Calculated properties

| compound | space group | case | method | remark | result |
|---|---|---|---|---|---|
| cubic KBaP | F-43m, no. 216 | - | SCAN+rVV10 | - | median of the optical transition energies 3.872 eV |
| cubic Li3N | Pm-3m, no. 221 | - | mBJ | - | median of the optical transition energies 4.327 eV |
| monoclinic Pb3Be3S2Se4 | Cm, no. 8 | -1.5% uniaxial deformation along [010] | DFT-PBEsol | - | median of the optical transition energies 4.097 eV; strain energy 1.138 meV atom⁻¹; uniaxial stress σ (positive in tension) -0.987 GPa |
| rhombohedral NaBrF2 | R-3m, no. 166 | under biaxial strain of -3.6% in the (0001) plane | rMS-RPBEl | - | median of the optical transition energies 8.780 eV; strain energy 6.323 meV atom⁻¹; mean in-plane normal stress in the tension-positive convention -1.185 GPa |
| orthorhombic PdGeS | Pca21, no. 29 | under biaxial strain of +0.75% in the (010) plane | DFT-PBEsol | - | median of the optical transition energies 2.145 eV; strain energy 1.494 meV atom⁻¹; mean in-plane normal stress in the tension-positive convention 2.003 GPa |
| MgAl2O4 spinel | Fd-3m | -0.75% uniaxial strain along [111] | r2SCAN-L | - | median of the optical transition energies 13.33 eV |
| monoclinic Cs4BiSbO5 | Cm, no. 8 | - | DFT-PBEsol | - | median of the optical transition energies 6.902 eV |
| KNbO3 | Pm-3m | +2% uniaxial strain along [001] | HSE06+BSE | - | median of the optical transition energies 5.177 eV |
| cubic K3SF | Pm-3m, no. 221 | - | G0W0+BSE | - | median of the optical transition energies 6.520 eV |
| rhombohedral Sr3Sn2GeF18 | R32, no. 155 | - | DFT-r2SCAN | - | median of the optical transition energies 14.75 eV |
| cinnabar-type HgTe | - | -1.2% uniaxial deformation along [0001] | DFT-PBEsol | - | median of the optical transition energies 2.194 eV; strain energy 0.478 meV atom⁻¹; uniaxial stress σ (positive in tension) -0.420 GPa |
| Zr2HfS2Se4 | P3m1 | +1.5% biaxial strain in the (0001) plane | HSE06+BSE | - | median of the optical transition energies 3.456 eV |
| orthorhombic H4PdO2I2 | Pmna, no. 53 | pressure: 2.5 GPa | TASK | - | median of the optical transition energies 2.965 eV |
| foordite SnNb2O6 | - | - | mBEEF | - | median of the optical transition energies 6.029 eV |
| triclinic CaNbVO6 | P-1, no. 2 | P-1-type order, 67% pairs of dissimilar atoms | DFT-PBEsol | doubtful: it relaxed to a cell whose proportions differ from the given one's by over 8% | median of the optical transition energies 6.515 eV; relative energy E_rel (reference: Cm ordering) -4.701 meV atom⁻¹ |
| monoclinic In3AsS3 | Cm, no. 8 | - | DFT-r2SCAN | - | median of the optical transition energies 5.053 eV |